1. Na/In2AsP(001): r²SCAN interface energy -0.686 J/m²
2. I4/mmm WSi2(101)/Fd-3m La2Zr2O7(110): r²SCAN+rVV10 (remark: this method failed a lab check: work of separation) work of separation 0.929 J/m²